Simulation summary

We ran r2SCAN meta-GGA on $\mathrm{W_{i}}$ migration in CoSi$_{2}$ (space group No. 225) and found that its Bader charge of W in the lowest-energy configuration is 0.33 e, its magnetic moment of the tungsten atom in the minimum-energy configuration is 0.0 μB, its relaxation volume Ω$_{rel}$ of the lowest-energy state is 14.1 Å3, its d$_{min}$(W-Si) in the lowest-energy configuration is 2.48 angstrom and its d$_{min}$(W-Co) in the lowest-energy configuration is 2.64 angstrom.
When W on Ru's site at the I2 stacking fault on (0001) in Ru (space group P63/mmc) is calculated with r2SCAN meta-GGA, the QTAIM charge of W in the site adjacent to the fault plane is 0.87 e, the shortest interatomic distance from W at the site adjacent to the fault plane (closest site) is 2.66 angstrom, the QTAIM charge of W at a site remote from the fault is 0.91 e, the d$_{NN}$(W) far from the fault is 2.652 angstrom and the relaxation volume far from the fault is 2.4 Å3.
When a N substitutional on S adjacent to a Cl substitutional on S (NS–ClS) in 2H-WS$_{2}$ (space group No. 194) (2H polytype, at the measured lattice, charge 0, atom: W with 1 N at 2.01 Å, 4 S at 2.39 to 2.40 Å and 1 Cl at 2.52 Å, 2.0 Å from the defect) is calculated with r2SCAN meta-GGA, the net Bader charge on W in the ground state is 1.54 e and the shift in the QTAIM atomic charge of W from its value in the defect-free crystal is 0.16 e.
When a W substitutional on Nb (WNb) in Nb$_{2}$N (space group No. 162) is calculated with r2SCAN meta-GGA, the Bader charge on W is 0.31 e, the W magnetic moment is 0.0 μB, the Ω$_{rel}$ is -2.1 Å3 and the minimum W-N distance is 2.10 angstrom.
When W migration by the interstitial mechanism in ZrN (space group Fm-3m) is calculated with r2SCAN meta-GGA, the Bader charge of W in the lowest-energy configuration is 0.44 e, the magnetic moment of the tungsten atom in the minimum-energy configuration is 0.0 μB, the relaxation volume Ω$_{rel}$ of the lowest-energy state is 26.3 Å3, the d$_{min}$(W-N) in the lowest-energy configuration is 2.02 angstrom and the d$_{min}$(W-Zr) in the lowest-energy configuration is 2.28 angstrom.
When a surface W atom (bonded to 10 W, and to O of the adsorbate; level with the adsorbate-free surface's top heavy atom; one of 4 alike) beside reacted H2O2 (split into 2 × OH (on W)) on pristine tungsten (110) substrate (coverage 0.88 per nm²) is calculated with r2SCAN on r2SCAN+rVV10 geometries (remark: other products may be lower), the net Bader charge of the tungsten atom in the ground state is 0.20 e, the W Bader charge (core-hole state, incl. hole charge) is -0.36 e and the range of initial-state W 4f7/2 core-level shifts among like atoms (max − min) is 0.17 eV.
When interstitial H adjacent to a P substitutional on Se ($\mathrm{H_{i}}$–$\mathrm{P_{Se}}$) in 2H-WSe$_{2}$ (2H polytype, at the measured lattice, charge 0) is calculated with r2SCAN meta-GGA, the average Bader charge of 3 W atoms 2.9 Å from the defect center is 1.06 e, the average Bader charge of 9 Se atoms 3.3 Å from the defect center is -0.54 e, the atoms-in-molecules (AIM) charge of one selenium atom 3.8 Å from the defect's center is -0.53 e, the atoms-in-molecules (AIM) charge of one tungsten atom 4.4 Å from the defect's center is 1.08 e and the average Bader charge of 5 Se atoms 5.0 Å from the defect center is -0.55 e.
We ran r2SCAN on r2SCAN+rVV10 geometries on a W atom (bonded to 5 Cl, and to Al of the surface) of intact adsorbed WCl5 on RuAl(110) (clean surface) (coverage 1.00 per nm²) (remark: at best metastable, as a reacted form is lower; may include a change of magnetic state) and found that its W Bader charge (core-hole state, incl. hole charge) is 0.95 e, its local spin magnetic moment on W in the core-hole state is -1.21 μB and its gain in QTAIM electron population of the adsorbate due to the core hole (exaggerates the charge transfer) is 1.14.